First-principles data

With SevenNet-l3i5 (machine-learned potential), we obtain for Sr2GeO4 (Ama2) (-1% biaxial strain in the (010) plane) an energy relative to the unstrained structure of 0.910 meV/atom and an average in-plane stress (σ_xx + σ_yy)/2 (tensile > 0) of -0.913 GPa.
With DFT (r2SCAN), we obtain for Rb5AgO2Te (P4/mmm) a calculated band gap E_g of 1.55 eV.